Computed values

[vdW-DF-C09] Ti4W2NbMoSi8 in Amm2: E_form = -0.41 eV/atom
[HSE06 hybrid DFT] rutile SnO2 in P42/mnm, neutral O vacancy, 24-atom cell: calculated widest DOS gap near the Fermi level EF = 1.943 eV, calculated HOMO-LUMO gap = 1.943 eV [observed: undoped SnO2 (rutile, P42/mnm): band gap 3.5 eV]
[PBE+D3(BJ)] BiTeI (bismuth tellurium iodide) in P3m1, ultrathin sheet, 1-layer: calculated Eg^dir = 1.982 eV [observed: bulk BiTeI (P-3m1): band gap 0.38 eV]
[r2SCAN meta-GGA] ordered Ga0.75Al0.25As(11-20) surface in P3m1, 4.0 Å thick layer: calculated Eg^dir = 2.166 eV [observed: Ga0.75Al0.25As (alloy, F-43m): band gap 1.81 eV (film, 300 K, direct, reflectivity)]
[DFT (PBE)] TaSiC2(11-20) surface in P3m1, 9.7 Å thick layer: average nearest-neighbor distance ⟨dNN⟩ = 1.919 Å, slab thickness between the outermost nuclei = 8.272 Å, minimum interatomic distance = 1.813 Å
[DFT-LDA] GaP (gallium monophosphide) in P3m1, germanium incorporated on the phosphorus sublattice (Ge_P), on 1 of 18 sublattice sites (remark: doubtful: it includes the strain energy of another functional's geometry): energy of substitution = 1.53 eV
[MS2] Ge5Si7 in R3 (remark: doubtful: it includes the strain energy of another functional's geometry): E_form = 0.04 eV/atom
[DFT (PBEsol)] TiPdCdZn in Pmm2: average DOS within approximately ±0.4 eV of the Fermi level = 0.760 states/eV per atom, arithmetic mean of the Voigt and Reuss shear moduli = 30.60 GPa, Hill-averaged Young's modulus = 84.94 GPa